First-principles data

* monoclinic zirconium dioxide [P2₁/c], substitutional lithium on the zirconium site (Li_{Zr}), charge -1: r²SCAN Bader charge of Zr (one atom 3.7 Å from the defect's centre) 2.62 e